HSE06 gives Zn$_{3}$MgCdS$_{2}$Te$_{3}$ (space group Cm, No. 8) (remark: doubtful: it includes the strain energy of another functional's geometry) an energy relative to the composition-weighted average of CdZn$_{4}$S$_{2}$Te$_{3}$ and CdMg$_{4}$S$_{2}$Te$_{3}$ in their Cm forms of -25.87 meV atom⁻¹.